compound  symmetry  theory  theoretical energy gap [eV]
orthorhombic InBN$_{2}$  #51  LDA  0.34